At the PET-OMAD-S (machine-learned potential) level, HfSiC2 (P63mc) shows a cell volume per atom of 13.1 Å3/atom. According to PBE, KSrCO₃F (P6̄m2) (uniaxially strained by +1.5% along [0001], zero transverse strain) has a strain energy per atom of 1.027 meV per atom and an applied uniaxial stress (σ > 0 for tension) of 1.258 GPa. At the PBEsol level, Sc₂Ga₂AlN₅ (R3m) shows an electron band mass of 0.35 m0. At the LDA level, Ge₂Si (Pmn2₁) (uniaxially strained by -4.5% along [001]) shows an applied uniaxial stress (σ > 0 for tension) of -4.208 GPa. At the PBEsol level, ordered Ba₀.₅Ca₀.₅O (P6̄m2) shows a second-order elastic constant C13 of 36.01 GPa, a second-order elastic constant C33 of 232.8 GPa and a second-order elastic constant C44 of 20.93 GPa. According to HSE06@PBE, beta-Ge₃N₄ ((0001) biaxial strain, ε∥ = +2.4%, ε⊥ = 0) has a computed lowest direct band-gap energy E_dir of 2.747 eV. At the MS2 level, chalcopyrite MgGeAs₂ (fixed CdGeAs₂ cell) shows a computed VBM–CBM gap of 1.22 eV. According to PET-OMat-S (machine-learned potential), MgMnZnN₃ (Cc) has a minimum optical phonon frequency ω_min at the Γ point (imaginary modes negative) of 116.0 cm⁻¹.